Computed values

We ran DFT (r2SCAN) on rhombohedral RbSbTe₂ [R3m] and found that its mass per unit volume is 5.072 g/cc, its mean NN distance is 3.249 Å, its length of lattice vector a is 4.502 Å, its c-axis length is 25.87 Å and its ⟨d_NN⟩ (Rb site, 6-fold coordination) is 3.680 Å.